Calculated properties

Q: What does r2SCAN+rVV10 give for antipolar orthorhombic (Pbca) Hf0.5Zr0.5O2 with Gd on 6.25% of the cation sites, Si on 3.12% of the cation sites and compensating vacancies on 1.56% of the O sites (stress-free, one quasi-random Zr15Hf14Gd2SiO63 cell)?
A: The effective coordination number of Si is 4.0, the mean bond length of Si is 1.685 Å, the effective coordination number of O is 3.2 and the mean bond length of O is 2.110 Å.

Q: What does HSE06 (partly with r2SCAN force constants) + T-matrix and Boltzmann transport give for substitutional hydrogen in diamond (C) (neutral, 1 unpaired electron, H relaxed off the site, 1e20 defects/cm³) (remark: the same calculation in r2SCAN missed its lab check; leaves out scattering by the defect's spin or reorientation; from a small supercell, whose images affect the defect strongly)?
A: The mean phonon-defect scattering rate from the mass change alone (4 THz) is 0.032 ns⁻¹, the mean phonon-defect scattering rate from the mass change alone (6 THz) is 0.16 ns⁻¹, the mean phonon-defect scattering rate from the mass change alone (8 THz) is 0.49 ns⁻¹, the mean phonon-defect scattering rate from the mass change alone (12 THz) is 2.3 ns⁻¹, the mean phonon-defect scattering rate from the mass change alone (16 THz) is 7.8 ns⁻¹ and the mean phonon-defect scattering rate from the mass change alone (24 THz) is 37 ns⁻¹.

Task: estimate the r2SCAN+rVV10 result for the reaction SiHCl3(g) → SiHCl2* + Cl* (dissociative adsorption) at the two atoms of one dimer (bare Si and bare Si) on Si(001)-(2×1) with spectator H adatoms and a single P atom buried directly below the reaction site (2.36 nm² cell) (remark: not checked against measurements).
Answer: adsorption energy before reaction (negative if bound) -0.38 eV and reaction energy (from the separated reactants to the product) -1.51 eV

Task: estimate the DD-PBE0 on HSE06 geometries result for As on N's site in β-Si3N4 (P63/m) (charge +1, spin 1/2, on the N site with 3 Si at a mean 1.73 Å, about C3h symmetry, nucleus: Si with 4 N at 1.72 to 1.74 Å, 4.39 Å from the atom with the most spin, mean of 6 alike) (remark: this charge is never the stable one).
Answer: net spin on the atom (in its Voronoi cell) 0.001 electrons

Q: What does r2SCAN on HSE06 geometries give for a carbon atom occupying an oxygen lattice site in orthorhombic HfO2 (Pca21) (charge -1, spin 1/2, on the O site with 4 Hf at a mean 2.18 Å, about C1 symmetry, nucleus: O with 3 Hf at 2.09 to 2.12 Å, 4.26 Å from the atom with the most spin) (remark: the electron may be partly the host's own; in a test radical the isotropic part was over 25% off the all-electron value)?
A: The isotropic ¹⁷O hyperfine coupling a is -10.6 MHz and the axial ¹⁷O hyperfine coupling b (A∥ = a + 2b) is -3.03 MHz.

Q: What does B2GP-PLYP-D3(BJ)//ωB97X-D3(BJ) give for gaseous RuO2Cl2 (name: dichlorodioxoruthenium)?
A: The electronic energy of the triplet relative to the singlet is 0.80 eV.

Q: What does r2SCAN+rVV10 give for initially bare Cu(110), after adsorbing 5.6 F per nm² (0.72 nm² cell) (remark: from a provisional projection)?
A: The mean F-Cu ICOHP (added F bonded to 2 Cu) is -1.72 eV and the mean F-Cu bond order ICOBI (added F bonded to 2 Cu) is 0.19.

Task: estimate the transition-state theory on rev-vdW-DF2//r2SCAN+rVV10 result for the reaction O-Hf(C5H5)(NMe2)(OH)* + H2O → O-Hf(C5H5)(OH)2* + HNMe2 (co-reactant's ligand exchange; following O-H* + HfCp(NMe2)3 → O-Hf(C5H5)(NMe2)2* + HNMe2 and then O-Hf(C5H5)(NMe2)2* + H2O → O-Hf(C5H5)(NMe2)(OH)* + HNMe2; the grafted Hf is bonded to one O of the surface) on α-cristobalite SiO2(101) with 4.9 single silanols per nm² (1.63 nm² cell) (remark: r2SCAN+rVV10 missed its lab check on barriers).
Answer: log10 of the rate of crossing the barrier in s⁻¹ (from the gas at 1 Torr, per free site, 100 °C) 5.0, log10 of the rate of crossing the barrier in s⁻¹ (from the gas at 1 Torr, per free site, 200 °C) 4.0, log10 of the rate of crossing the barrier in s⁻¹ (from the gas at 1 Torr, per free site, 300 °C) 3.3, log10 of the rate of crossing the barrier in s⁻¹ (from the gas at 1 Torr, per free site, 400 °C) 2.9, log10 of the rate constant of crossing the barrier in s⁻¹ (from the adsorbed state, 100 °C) 7.7 and log10 of the rate constant of crossing the barrier in s⁻¹ (from the adsorbed state, 200 °C) 8.4

Task: estimate the rev-vdW-DF2//r2SCAN+rVV10 result for the reaction O-H* + ZnCl2 → O-ZnCl* + HCl (first ligand exchange) on hydroxylated rutile SnO2(110), with 4.7 terminal OH and 4.7 bridging OH per nm² (1.29 nm² cell) (remark: not checked against measurements; sensitive to the slab's thickness).
Answer: adsorption energy before reaction (negative if bound) -1.15 eV, reaction energy (from the separated reactants to the separated products) 0.08 eV, reaction energy (from the separated reactants to the adsorbed products, before desorption) -0.34 eV and desorption energy of the gaseous product 0.42 eV

Task: estimate the DFT (PBEsol) result for the step running along the [1-11] direction on the (110) facet of cubic Ta (Im-3m) (unreconstructed, one layer high, from the vicinal (6 5 -1) surface with terraces 14.7 Å wide) (remark: the same calculation in r2SCAN+rVV10 missed its lab check).
Answer: step formation energy per period 515 meV and step formation energy per length 181.2 meV/Å

Q: What does CCSD(T)//ωB97X-D3(BJ) give for the gas-phase atomization of ReO to Re + O (remark: not checked against measurements; some of this molecule's thresholds have a large triples correction; a ground state's spin is unsure; lacks the spin-orbit correction)?
A: The bond dissociation energy at 0 K is 4.88 eV.

Q: What does HSE06 on r2SCAN+rVV10 geometries give for wurtzite Al0.67Sc0.33N with Zn on 18.8% of the cation sites and compensating vacancies on 6.25% of the N sites (stress-free, one quasi-random Al23Sc16Zn9N45 cell) (remark: this method missed its lab check)?
A: The calculated band gap (counting any defect levels) is 2.16 eV.